r2SCAN meta-GGA gives the strontium iridium germanide Sr₂Ir₃Ge (space group No. 166) a ħω_p of 3.78 eV, a Fermi velocity vF (rms) of 4.48 ×10⁵ m/s, a ρ·λ of 16.7 ×10⁻¹⁶ Ω m², a lowest Drude plasma frequency of 3.72 eV, a max. plasma freq. of 3.91 eV and an electrical resistivity times electron mean free path (ρ·λ) for transport along the best axis of 16.7 ×10⁻¹⁶ Ω m².

r2SCAN meta-GGA gives Sr3Ir2Ga2 (space group Pbcm) a ħω_p of 1.83 eV, a Fermi velocity vF (rms) of 2.93 ×10⁵ m/s, a ρ·λ of 46.2 ×10⁻¹⁶ Ω m², a lowest Drude plasma frequency of 1.61 eV, a max. plasma freq. of 2.16 eV and an electrical resistivity times electron mean free path (ρ·λ) for transport along the best axis of 34.6 ×10⁻¹⁶ Ω m².

r2SCAN meta-GGA predicts that the iron tin nitride Fe₇SnN₂ (space group No. 123) has a ħω_p of 2.33 eV, a Fermi velocity vF (rms) of 2.30 ×10⁵ m/s, a ρ·λ of 23.3 ×10⁻¹⁶ Ω m², a lowest Drude plasma frequency of 1.77 eV, a max. plasma freq. of 2.56 eV and an electrical resistivity times electron mean free path (ρ·λ) for transport along the best axis of 19.6 ×10⁻¹⁶ Ω m².

r2SCAN meta-GGA predicts that intermetallic Fe₅CoPt₄ (space group No. 47) has a ħω_p of 5.71 eV, a Fermi velocity vF (rms) of 5.44 ×10⁵ m/s, a ρ·λ of 10.9 ×10⁻¹⁶ Ω m², a lowest Drude plasma frequency of 5.20 eV, a max. plasma freq. of 6.19 eV and an electrical resistivity times electron mean free path (ρ·λ) for transport along the best axis of 8.42 ×10⁻¹⁶ Ω m².

r2SCAN meta-GGA gives intermetallic ZrV₂Ga₄ (space group No. 139) a ħω_p of 1.97 eV, a Fermi velocity vF (rms) of 3.74 ×10⁵ m/s, a ρ·λ of 48.2 ×10⁻¹⁶ Ω m², a lowest Drude plasma frequency of 1.28 eV, a max. plasma freq. of 2.24 eV and an electrical resistivity times electron mean free path (ρ·λ) for transport along the best axis of 37.3 ×10⁻¹⁶ Ω m².

r²SCAN+rVV10 predicts that Ag3ZrBr8 (space group R-3m) has a ħω_p of 1.01 eV, a Fermi velocity vF (rms) of 1.53 ×10⁵ m/s, a ρ·λ of 79.5 ×10⁻¹⁶ Ω m², a lowest Drude plasma frequency of 0.71 eV, a max. plasma freq. of 1.13 eV and an electrical resistivity times electron mean free path (ρ·λ) for transport along the best axis of 64.1 ×10⁻¹⁶ Ω m².

r2SCAN meta-GGA gives intermetallic La₈RhAu₅ (space group No. 82) a ħω_p of 1.66 eV, a Fermi velocity vF (rms) of 1.57 ×10⁵ m/s, a ρ·λ of 30.3 ×10⁻¹⁶ Ω m², a lowest Drude plasma frequency of 1.56 eV, a max. plasma freq. of 1.71 eV and an electrical resistivity times electron mean free path (ρ·λ) for transport along the best axis of 29.2 ×10⁻¹⁶ Ω m².

r2SCAN meta-GGA gives the platinum arsenide Pt₂As (space group No. 194) a ħω_p of 5.11 eV, a Fermi velocity vF (rms) of 7.41 ×10⁵ m/s, a ρ·λ of 14.8 ×10⁻¹⁶ Ω m², a lowest Drude plasma frequency of 5.09 eV, a max. plasma freq. of 5.11 eV and an electrical resistivity times electron mean free path (ρ·λ) for transport along the best axis of 14.3 ×10⁻¹⁶ Ω m².

r2SCAN meta-GGA predicts that intermetallic ZrCo₃Ga₂ (space group No. 164) has a ħω_p of 2.89 eV, a Fermi velocity vF (rms) of 3.92 ×10⁵ m/s, a ρ·λ of 24.2 ×10⁻¹⁶ Ω m², a lowest Drude plasma frequency of 2.33 eV, a max. plasma freq. of 3.13 eV and an electrical resistivity times electron mean free path (ρ·λ) for transport along the best axis of 20.7 ×10⁻¹⁶ Ω m².

r2SCAN meta-GGA gives intermetallic TaW₅ (space group No. 65) a ħω_p of 6.23 eV, a Fermi velocity vF (rms) of 8.29 ×10⁵ m/s, a ρ·λ of 11.7 ×10⁻¹⁶ Ω m², a lowest Drude plasma frequency of 6.11 eV, a max. plasma freq. of 6.31 eV and an electrical resistivity times electron mean free path (ρ·λ) for transport along the best axis of 11.3 ×10⁻¹⁶ Ω m².

r2SCAN meta-GGA gives LaZrRh2 (space group P4/mmm) a ħω_p of 4.34 eV, a Fermi velocity vF (rms) of 4.51 ×10⁵ m/s, a ρ·λ of 12.6 ×10⁻¹⁶ Ω m², a lowest Drude plasma frequency of 4.33 eV, a max. plasma freq. of 4.35 eV and an electrical resistivity times electron mean free path (ρ·λ) for transport along the best axis of 12.5 ×10⁻¹⁶ Ω m².

r2SCAN meta-GGA gives intermetallic VFe₄Ga₃ (space group No. 69) a ħω_p of 2.12 eV, a Fermi velocity vF (rms) of 2.45 ×10⁵ m/s, a ρ·λ of 29.5 ×10⁻¹⁶ Ω m², a lowest Drude plasma frequency of 1.75 eV, a max. plasma freq. of 2.66 eV and an electrical resistivity times electron mean free path (ρ·λ) for transport along the best axis of 20.4 ×10⁻¹⁶ Ω m².

r2SCAN meta-GGA predicts that the hafnium gallium arsenide Hf₂GaAs₃ (space group No. 115) has a ħω_p of 4.20 eV, a Fermi velocity vF (rms) of 6.65 ×10⁵ m/s, a ρ·λ of 19.8 ×10⁻¹⁶ Ω m², a lowest Drude plasma frequency of 2.33 eV, a max. plasma freq. of 4.87 eV and an electrical resistivity times electron mean free path (ρ·λ) for transport along the best axis of 14.9 ×10⁻¹⁶ Ω m².

r2SCAN meta-GGA gives Sr2PtCu3 (space group Pmm2) a ħω_p of 4.33 eV, a Fermi velocity vF (rms) of 6.58 ×10⁵ m/s, a ρ·λ of 18.3 ×10⁻¹⁶ Ω m², a lowest Drude plasma frequency of 3.74 eV, a max. plasma freq. of 4.67 eV and an electrical resistivity times electron mean free path (ρ·λ) for transport along the best axis of 15.3 ×10⁻¹⁶ Ω m².

r2SCAN meta-GGA gives V₄GeC₂Sb (space group No. 187) a ħω_p of 3.71 eV, a Fermi velocity vF (rms) of 3.85 ×10⁵ m/s, a ρ·λ of 15.7 ×10⁻¹⁶ Ω m², a lowest Drude plasma frequency of 3.35 eV, a max. plasma freq. of 3.88 eV and an electrical resistivity times electron mean free path (ρ·λ) for transport along the best axis of 14.4 ×10⁻¹⁶ Ω m².

r2SCAN meta-GGA gives intermetallic Au₁₀Zn₂Bi (space group No. 69) a ħω_p of 5.12 eV, a Fermi velocity vF (rms) of 7.66 ×10⁵ m/s, a ρ·λ of 15.3 ×10⁻¹⁶ Ω m², a lowest Drude plasma frequency of 4.49 eV, a max. plasma freq. of 5.84 eV and an electrical resistivity times electron mean free path (ρ·λ) for transport along the best axis of 12.3 ×10⁻¹⁶ Ω m².